Computed values

C-polar (111) surface of zinc-blende SiC with CN at two-thirds of the sites and arsenic at the rest by VASP (PBE) (remark: counted from the hydrogen-terminated face) -> added surface stress -6.90 N/m